First-principles data

1. Ba3SrBi2S [Immm]: HSE06 hybrid DFT (remark: doubtful: the cell and its end members may not have kept one structure) ΔH_mix relative to Sr4Bi2S (I4/mmm) and Ba4Bi2S (I4/mmm) -29.48 meV per atom